Computed values

tetragonal ScNi₄Sb₂ (P4₂/mnm, No. 136) was studied in PBE, where its calculated E_CBM − E_VBM over the mesh k-points only (may exceed the true Eg, taken as 0 if below 0.1 eV) equals 0.00 eV.